Simulation summary

Crystal & Symmetry & Case & Functional & Remark & Result \\
\hline
W(110) + 10.6 Br/nm² (adsorbed on the bare surface) & - & 0.85 nm² surface cell & r²SCAN+rVV10 & - & mean Bader charge before the modification (surface W bonded to 2 Br of the added atoms) -0.07 e; mean Bader charge after the modification (surface W bonded to 2 Br of the added atoms) 0.30 e; mean length of the intact back bonds to W before the modification (surface W bonded to 2 Br of the added atoms) 2.717 Å; mean length of the intact back bonds to W after the modification (surface W bonded to 2 Br of the added atoms) 2.727 Å \\
third intermediate in the aqueous cleavage of the Si-O bond of Si(OH)2-O in the ring Si(OH)2O(SiH2O)3 (a cluster model of SiO2) by HF & - & 3 further explicit waters, etchant at 1 mol/L, associative path; at this point: adduct & B3LYP-D4/C-PCM & - & Si-O distance (bond to the leaving group) 1.955 Å; Si-F distance (new bond) 1.683 Å; angle between the new bond and the bond to the leaving group 176 degrees \\
alpha-cristobalite SiO2 (101) surface carrying 4.9 × 10¹⁴ single silanols/cm² & - & band of the rock of CH2 bonded to C and N (mixed with the skeletal bend at CH2 bonded to two C; the 4th highest in wavenumber of 4 such; one mode per cell) at the reacting site after the step O-H* + SiMe3(NC4H8) → O-SiMe2(NC4H8)* + CH4, cell area 1.6 nm² & r²SCAN+rVV10 & such values missed their lab check in r2SCAN+rVV10; the product may have lower forms & harmonic wavenumber 647 cm-1; harmonic wavenumber with D in place of H 536 cm-1 \\
rhombohedral LaAlO3 & R-3c & vacancy of O next to a vacancy of O, charge +2, atom: Al with 4 O at 1.83 to 1.91 Å, 1.9 Å from the defect & HSE06 ΔSCF on r²SCAN geometries & such values missed their lab check, which had only other elements & core-level Al 2p binding-energy shift (relative to the perfect crystal) -0.57 eV \\
CH3C(CH2)N* → CH2C(CH2)N* + H* on the Ni/Si-terminated NiSi(010) surface (lattice parameters b < a < c) & - & - & rev-vdW-DF2 & not checked against measurements & reaction energy (each species adsorbed separately) -0.12 eV \\
restructured C54 TiSi2(001) with 5.1 O nm⁻² adsorbed on the initially bare surface & - & 1.57 nm² surface cell & RPBE//r²SCAN+rVV10 & a rebuilt layer, which a real surface needn't reach & work function 4.45 eV; change in work function from the unmodified surface 0.15 eV \\
α-Al2O3 & R-3c, No. 167 & point defect Ta_i, charge 0, spin 1/2, about C1 symmetry, nucleus: Ta with 6 O at 2.16 to 2.22 Å and 2 Al at 2.31 Å, part of the defect and with the most spin & hybrid DFT (HSE06) & transition-metal guests' couplings missed their lab check; much of the isotropic part may be the PAW potential's error; the PAW potential made test molecules' isotropic parts too large; the orbital term is left out, and may be large; the isotropic part lacks core polarization; in a test radical the isotropic part was over 25% off the all-electron value & principal ¹⁸¹Ta hyperfine value (smallest in size) -214 MHz; principal ¹⁸¹Ta hyperfine value (middle in size) -290 MHz; principal ¹⁸¹Ta hyperfine value (largest in size) -362 MHz \\
*Si3H8 + *F → *SiH3SiH2SiH2 + *HF on tetragonal WSi2(112), Si-terminated, with 14.5 F/nm² preadsorbed & - & surface cell area 1.24 nm² & optB88-vdW//rev-vdW-DF2 & the same calculation in rev-vdW-DF2 missed its lab check on clean surfaces' barriers; the surface itself rearranges; the layer rearranges into a lower form than its reference; the layer rearranges into a higher form than its reference, and a lower one may exist; the layer has a lower arrangement that the search missed; may include a further rebuilding of the surface & reverse activation barrier from the separately adsorbed products 1.82 eV \\
gaseous AlBr3(OMe2) & - & name: tribromo(dimethyl ether)aluminium & binary-encounter-Bethe (BEB) theory on G0W0 levels//ωB97X-D3(BJ) & not checked against measurements & electron-impact ionization rate coefficient (Maxwellian electrons, kT = 2 eV) 7.2e-16 m³/s; electron-impact ionization rate coefficient (Maxwellian electrons, kT = 3 eV) 5.9e-15 m³/s; electron-impact ionization rate coefficient (Maxwellian electrons, kT = 5 eV) 3.7e-14 m³/s; electron-impact ionization rate coefficient (Maxwellian electrons, kT = 10 eV) 1.8e-13 m³/s \\
amorphous InGaZnO4 surface model (OH coverage = 6.9 nm⁻²) & - & band of the antisymmetric N-C stretch of CH2 bonded to C and N (mixed with the rock of CH3 bonded to C; one mode per cell) at the reacting site before the step O-H* + O-SiH2(NEt2)* → (O)2SiH2* + HNEt2 (earlier: SiH2(NEt2)2 binds at O-H and loses NEt2 as HNEt2), cell area 1.2 nm² & rev-vdW-DF2 & such values missed their lab check in r2SCAN+rVV10; one small patch, and a learned potential made the glass & harmonic wavenumber 1152 cm-1 \\
CH2OH(a) → CHOH(a) + H(a) on the Ir(100) facet & - & - & harmonic transition-state theory on optB88-vdW//rev-vdW-DF2 & the same calculation in rev-vdW-DF2 missed its lab check on barriers; the saddle is mainly another motion than the bond's breaking & log10 of the forward rate constant in s⁻¹ (200 °C) 10.3; log10 of the forward rate constant in s⁻¹ (300 °C) 10.8; log10 of the forward rate constant in s⁻¹ (400 °C) 11.2; log10 of the backward rate constant in s⁻¹ (300 °C, per site at unit coverages) 5.2 \\
lone Co adatom on the Ga-alloyed Al(111) surface, with Ga in 25% of top-layer sites & - & - & r²SCAN+rVV10 & this method missed its lab check on metal adatoms; the adatom is metastable, as it's lower once it enters or rearranges the surface; functionals disagree on its spin; the added element's arrangement is assumed & adsorption energy from the free atom (negative if bound) -3.185 eV \\